DFT results

rev-vdW-DF2 run on Al(CH3)2(a) → Al(CH3)(a) + CH3(a) at the Al-terminated NiAl(100) surface finished: Al-C separation at the saddle point for the dissociating bond = 2.98 Å, imaginary frequency of the transition state (magnitude, rigid slab) = 32 cm⁻¹, ZPE difference between transition state and initial state = 0.00 eV
r2SCAN molecular dynamics run on bare monoclinic HfO2(-111), one impact of a neutral 25 eV He atom, incident along the normal, on a line that passes 0.80 Å from O 1.2 Å below the top and 1.59 Å from Hf 1.2 Å below the top, slab at 0 K, depths below the host's highest atom, negative above it (remark: one trajectory, not a mean) finished: projectile nearest-neighbour distance after 13.1 fs = 1.60 Å, projectile nearest-neighbour distance after 15.2 fs = 1.78 Å, projectile nearest-neighbour distance after 26 fs = 1.18 Å, projectile nearest-neighbour distance after 41.7 fs = 1.32 Å, projectile nearest-neighbour distance after 85.3 fs = 1.54 Å, projectile nearest-neighbour distance after 179.6 fs = 1.86 Å
r2SCAN meta-GGA run on Ir (Fm-3m), Bi migration by the vacancy mechanism, on Ir's site, paired with a vacancy of Ir finished: Bader charge on Bi in the most stable configuration = 0.91 e, μ(Bi) in the lowest-energy state = 0 μB, relaxation volume in the lowest-energy state = 3.0 Å^3, shortest Bi-Ir distance in the lowest-energy state = 2.70 Å
HSE06-D3(BJ)//r2SCAN+rVV10 run on (100) facet of LiF, ligand transfer F* + CF3COOH → CF3COO* + HF, which hands CF3COO to a top Li atom (originally bonded to 5 F), 1.18 nm² cell (remark: not checked against measurements; the ligand ends on another atom) finished: reaction energy ΔE = E(separated products) − E(separated reactants) = 0.19 eV